Simulation summary

monoclinic InF3·3H2O (Pc, #7) / HSE06 / calculated band-gap energy 6.79 eV
B2 RbH / r2SCAN / formation energy per atom -0.22 eV atom⁻¹; vs measured: RbH (Fm-3m): formation enthalpy -54.4 kJ/mol (298 K)
monoclinic Ba3TiGe2O9 (C2/c, #15) / r²SCAN+rVV10 / magnetic moment per atom 0.00 μB per atom
orthorhombic Sr3In2P4 (Pnnm, #58) / r²SCAN+rVV10 / magnetic moment per atom 0.00 μB per atom
monoclinic Hg(SCN)2 (C2/m, #12) / HSE06 / calculated direct gap E_g^dir 3.56 eV
KAuBr2 (I-42m) / r²SCAN+rVV10 / formation energy per atom -1.03 eV atom⁻¹
paraguanajuatite (Bi2Se3), temperature: 300 / Boltzmann equation in PET-MAD (on a structure that the potential relaxed and DFT didn't) / phonon mean free path at 50% cumulative lattice thermal conductivity at room temperature (BTE, machine-learning potential) 26.7 nm
SrSnGeSe3S (Ama2) / at 0 K, r²SCAN / largest linear electro-optic coefficient at constant strain 27.59 pm/V / max. n³r^S 517.1 pm/V / max. n³r^S/ε (ε parallel to the field) 26.87 pm/V